Task: estimate the r²SCAN result for lithium molybdate (21-31) (R-3, no. 148).
Answer: surface energy 0.42 J/m²

Task: estimate the r²SCAN result for Tc6CoIr3 (P21/m).
Answer: density 14.77 g/cm³, cohesive energy 6.58 eV/atom and states at Fermi level 0.605 per eV per atom

Q: What does r²SCAN give for LiYZr₁₁O₂₃ (P1, no. 1)?
A: The energy of formation is -3.58 eV per atom.

Task: estimate the r2SCAN+U result for Li₂NiO₃ (C2/m, no. 12) (element: O).
Answer: energy of a vacancy of O in a face 0.34 eV

Q: What does r2SCAN+rVV10 give for Ru₃In₂Sb₅ (I4/mmm, no. 139)?
A: The density is 9.18 g/cm³, the cohesive energy is 4.14 eV/atom and the states at Fermi level is 0.134 per eV per atom.

Task: estimate the r²SCAN result for Hf₂W₃Al (20-25) (R-3m, no. 166).
Answer: work function 3.94 eV

Task: estimate the r²SCAN result for Th2Pt2In (P4/mbm).
Answer: net moment 0.00 μB per atom

Q: What does r2SCAN+rVV10 give for CaBi₄O₉ (P2/c, no. 13)?
A: The energy of formation is -1.48 eV per atom.

Task: estimate the r²SCAN result for the (001) surface of LaMn2Ni3 (Cmmm).
Answer: surface energy 1.65 J/m²

Task: estimate the r²SCAN result for ScZr₂Ni₂ (01-15) (R-3, no. 148) (spin-paired calculation) (remark: perhaps lowered by a distortion).
Answer: surface energy 1.71 J/m²

Task: estimate the r²SCAN result for the (10-10) surface of ScGa3Al2 (P-3m1).
Answer: surface energy 0.99 J/m²

Task: estimate the HSE06 result for ordered Sn₀.₂₅Ge₀.₂₅Si₀.₅ (I-42d, no. 122).
Answer: computed least direct gap 1.20 eV